According to TASK, an O vacancy with added NH near the interface of amorphous SiO2 on amorphous InGaZnO4 (0.3 Å into the amorphous SiO2 from interface 1) (remark: one site in one model; one charge is only metastable; the passivant doesn't stay bonded at the defect; includes a wider rearrangement of the stack; an unsure charge correction; the same calculation in HSE06 missed its lab check) has a +5/+4 CTL referenced to the VBM of amorphous InGaZnO4 of -0.72 eV and a +4/+3 CTL referenced to the VBM of amorphous InGaZnO4 of -0.07 eV.